Computed values

Crystal & Space group & Theory & Relative energy of the chalcopyrite form [meV per atom] \\
\hline
NaIrS$_2$ & R$\bar{3}$m & r2SCAN & 282 \\